formula, symmetry, system, method, result
Y2SiCl2, R-3m, "temperature: 600, bands: hse06, doping: 20", "Boltzmann transport at a constant relaxation time (r2SCAN's bands fitted to HSE06's, with spin-orbit coupling)", "n-type Seebeck coefficient S (CRTA, n = 10²⁰ cm⁻³, T = 600 K) -241 uV/K; n-type conductivity mass at 600 K and a doping level of 10²⁰ cm⁻³ 0.36 m0; N_v*K* for electrons (n = 10²⁰ cm⁻³, T = 600 K) 8.3; peak thermoelectric power factor (PF) for electrons at 600 K with a constant relaxation time of 10 fs 52.5 μW/(cm K²); n-type PF_max (best axis, 600 K, τ = 10 fs) 78.7 μW/(cm K²); best-to-worst-axis S²σ ratio at 600 K, at the electron concentration that maximises the best-axis S²σ 310.2"
KNa₂Cu₃Sb₂, No. 166, "temperature: 600, bands: hse06, doping: 20", "Boltzmann transport at a constant relaxation time (r2SCAN's bands fitted to HSE06's, with spin-orbit coupling)", "n-type Seebeck coefficient S (CRTA, n = 10²⁰ cm⁻³, T = 600 K) -227 uV/K; n-type conductivity mass at 600 K and a doping level of 10²⁰ cm⁻³ 0.32 m0; N_v*K* for electrons (n = 10²⁰ cm⁻³, T = 600 K) 8.3; peak thermoelectric power factor (PF) for electrons at 600 K with a constant relaxation time of 10 fs 53.0 μW/(cm K²); n-type PF_max (best axis, 600 K, τ = 10 fs) 75.0 μW/(cm K²); best-to-worst-axis S²σ ratio at 600 K, at the electron concentration that maximises the best-axis S²σ 8.4"
YCuTe2, P3m1, "temperature: 600, bands: hse06, doping: 20", "Boltzmann transport at a constant relaxation time (r2SCAN's bands fitted to HSE06's, with spin-orbit coupling)", "n-type Seebeck coefficient S (CRTA, n = 10²⁰ cm⁻³, T = 600 K) -286 uV/K; n-type conductivity mass at 600 K and a doping level of 10²⁰ cm⁻³ 0.58 m0; N_v*K* for electrons (n = 10²⁰ cm⁻³, T = 600 K) 7.0; peak thermoelectric power factor (PF) for electrons at 600 K with a constant relaxation time of 10 fs 65.4 μW/(cm K²); n-type PF_max (best axis, 600 K, τ = 10 fs) 97.6 μW/(cm K²); best-to-worst-axis S²σ ratio at 600 K, at the electron concentration that maximises the best-axis S²σ 34.7"
ZrCl₃, No. 12, "temperature: 600, bands: hse06, doping: 20", "Boltzmann transport at a constant relaxation time (r2SCAN's bands fitted to HSE06's, with spin-orbit coupling)", "n-type Seebeck coefficient S (CRTA, n = 10²⁰ cm⁻³, T = 600 K) -326 uV/K; n-type conductivity mass at 600 K and a doping level of 10²⁰ cm⁻³ 2.89 m0; N_v*K* for electrons (n = 10²⁰ cm⁻³, T = 600 K) 1.0; peak thermoelectric power factor (PF) for electrons at 600 K with a constant relaxation time of 10 fs 16.5 μW/(cm K²); n-type PF_max (best axis, 600 K, τ = 10 fs) 30.7 μW/(cm K²); best-to-worst-axis S²σ ratio at 600 K, at the electron concentration that maximises the best-axis S²σ 8.5"
SnSeS, No. 11, "temperature: 600, doping: 20", a constant relaxation time in r2SCAN with spin-orbit coupling, "n-type Seebeck coefficient S (CRTA, n = 10²⁰ cm⁻³, T = 600 K) -244 uV/K; thermopower at 600 K for hole doping of 10²⁰ cm⁻³ within the constant scattering time approximation 207 uV/K"
BaBe₂P₂, No. 139, "temperature: 600, doping: 20", a constant relaxation time in r2SCAN with spin-orbit coupling, "n-type Seebeck coefficient S (CRTA, n = 10²⁰ cm⁻³, T = 600 K) -176 uV/K; thermopower at 600 K for hole doping of 10²⁰ cm⁻³ within the constant scattering time approximation 207 uV/K"
KNa₂Cu₃As₂, No. 166, "temperature: 600, bands: hse06, doping: 20", "Boltzmann transport at a constant relaxation time (r2SCAN's bands fitted to HSE06's, with spin-orbit coupling)", "n-type Seebeck coefficient S (CRTA, n = 10²⁰ cm⁻³, T = 600 K) -224 uV/K; n-type conductivity mass at 600 K and a doping level of 10²⁰ cm⁻³ 0.33 m0; N_v*K* for electrons (n = 10²⁰ cm⁻³, T = 600 K) 7.5; peak thermoelectric power factor (PF) for electrons at 600 K with a constant relaxation time of 10 fs 48.5 μW/(cm K²); n-type PF_max (best axis, 600 K, τ = 10 fs) 66.6 μW/(cm K²); best-to-worst-axis S²σ ratio at 600 K, at the electron concentration that maximises the best-axis S²σ 5.4"
YHTe, No. 187, "temperature: 600, doping: 20", a constant relaxation time in r2SCAN with spin-orbit coupling, "n-type Seebeck coefficient S (CRTA, n = 10²⁰ cm⁻³, T = 600 K) -267 uV/K; thermopower at 600 K for hole doping of 10²⁰ cm⁻³ within the constant scattering time approximation 107 uV/K"
α-GaGeTe, -, "temperature: 600, doping: 20", a constant relaxation time in r2SCAN with spin-orbit coupling, "n-type Seebeck coefficient S (CRTA, n = 10²⁰ cm⁻³, T = 600 K) -158 uV/K; thermopower at 600 K for hole doping of 10²⁰ cm⁻³ within the constant scattering time approximation 100 uV/K"
Li₄SrSb₂, No. 194, "temperature: 600, bands: hse06, doping: 20", "Boltzmann transport at a constant relaxation time (r2SCAN's bands fitted to HSE06's, with spin-orbit coupling)", "n-type Seebeck coefficient S (CRTA, n = 10²⁰ cm⁻³, T = 600 K) -262 uV/K; n-type conductivity mass at 600 K and a doping level of 10²⁰ cm⁻³ 0.67 m0; N_v*K* for electrons (n = 10²⁰ cm⁻³, T = 600 K) 4.2; peak thermoelectric power factor (PF) for electrons at 600 K with a constant relaxation time of 10 fs 35.9 μW/(cm K²); n-type PF_max (best axis, 600 K, τ = 10 fs) 60.8 μW/(cm K²); best-to-worst-axis S²σ ratio at 600 K, at the electron concentration that maximises the best-axis S²σ 2.6"
Li₃AlP₂, No. 115, "temperature: 600, doping: 20", a constant relaxation time in r2SCAN with spin-orbit coupling, "n-type Seebeck coefficient S (CRTA, n = 10²⁰ cm⁻³, T = 600 K) -248 uV/K; thermopower at 600 K for hole doping of 10²⁰ cm⁻³ within the constant scattering time approximation 332 uV/K"
PbTe, No. 194, "temperature: 600, bands: hse06, doping: 20", "Boltzmann transport at a constant relaxation time (r2SCAN's bands fitted to HSE06's, with spin-orbit coupling)", "n-type Seebeck coefficient S (CRTA, n = 10²⁰ cm⁻³, T = 600 K) -124 uV/K; n-type conductivity mass at 600 K and a doping level of 10²⁰ cm⁻³ 0.20 m0; N_v*K* for electrons (n = 10²⁰ cm⁻³, T = 600 K) 4.0; peak thermoelectric power factor (PF) for electrons at 600 K with a constant relaxation time of 10 fs 22.2 μW/(cm K²); n-type PF_max (best axis, 600 K, τ = 10 fs) 25.3 μW/(cm K²); best-to-worst-axis S²σ ratio at 600 K, at the electron concentration that maximises the best-axis S²σ 1.3"
SrMg₃Sb₂H₂, No. 164, "temperature: 600, doping: 20", a constant relaxation time in r2SCAN with spin-orbit coupling, "n-type Seebeck coefficient S (CRTA, n = 10²⁰ cm⁻³, T = 600 K) -169 uV/K; thermopower at 600 K for hole doping of 10²⁰ cm⁻³ within the constant scattering time approximation 217 uV/K"
NaH, No. 194, "temperature: 600, bands: hse06, doping: 20", "Boltzmann transport at a constant relaxation time (r2SCAN's bands fitted to HSE06's, with spin-orbit coupling)", "n-type Seebeck coefficient S (CRTA, n = 10²⁰ cm⁻³, T = 600 K) -218 uV/K; n-type conductivity mass at 600 K and a doping level of 10²⁰ cm⁻³ 0.77 m0; N_v*K* for electrons (n = 10²⁰ cm⁻³, T = 600 K) 2.0; peak thermoelectric power factor (PF) for electrons at 600 K with a constant relaxation time of 10 fs 21.9 μW/(cm K²); n-type PF_max (best axis, 600 K, τ = 10 fs) 25.4 μW/(cm K²); best-to-worst-axis S²σ ratio at 600 K, at the electron concentration that maximises the best-axis S²σ 1.7"
CsPbSb, No. 36, "temperature: 600, doping: 20", a constant relaxation time in r2SCAN with spin-orbit coupling, "n-type Seebeck coefficient S (CRTA, n = 10²⁰ cm⁻³, T = 600 K) -201 uV/K; thermopower at 600 K for hole doping of 10²⁰ cm⁻³ within the constant scattering time approximation 166 uV/K"
TlYTe₂, No. 166, "temperature: 600, bands: hse06, doping: 20", "Boltzmann transport at a constant relaxation time (r2SCAN's bands fitted to HSE06's, with spin-orbit coupling)", "n-type Seebeck coefficient S (CRTA, n = 10²⁰ cm⁻³, T = 600 K) -288 uV/K; n-type conductivity mass at 600 K and a doping level of 10²⁰ cm⁻³ 0.62 m0; N_v*K* for electrons (n = 10²⁰ cm⁻³, T = 600 K) 6.5; peak thermoelectric power factor (PF) for electrons at 600 K with a constant relaxation time of 10 fs 52.9 μW/(cm K²); n-type PF_max (best axis, 600 K, τ = 10 fs) 78.1 μW/(cm K²); best-to-worst-axis S²σ ratio at 600 K, at the electron concentration that maximises the best-axis S²σ 26.8"
CaNd₃ON₃, No. 123, "temperature: 600, doping: 20", a constant relaxation time in PBE with spin-orbit coupling, "n-type Seebeck coefficient S (CRTA, n = 10²⁰ cm⁻³, T = 600 K) -93 uV/K; thermopower at 600 K for hole doping of 10²⁰ cm⁻³ within the constant scattering time approximation 187 uV/K"